Computed values

Si• with Ge, O and Si back bonds near the interface of HfO2/SiO2 on Si0.75Ge0.25(001) coherently strained to Si, 0.6 Å into the Si0.75Ge0.25 from interface 1, the upper (001) face of Si0.75Ge0.25 against SiO2, total charge 0, reaction: Si• + H2O → Si-OH + H / RPBE (remark: one path at one site in one model; the released atom ends up bonded, not free; an end point may not be fully relaxed; the path dips below its start; not checked against measurements) / energy change from the isolated neutral dangling bond and gaseous H2O to the initial state 0.52 eV
Si dangling bond back-bonded to two Si and one O near the HfSiO4/Si(001) interface, 0.7 Å into the Si from interface 1, the upper (001) face of Si against HfSiO4, total charge 0, reaction: Si• + H2O → Si-OH + H / RPBE (remark: one path at one site in one model; the start was held apart, and is no minimum; the released atom ends up bonded, not free; the path dips below its start; not checked against measurements) / energy change from the isolated neutral dangling bond and gaseous H2O to the initial state 0.46 eV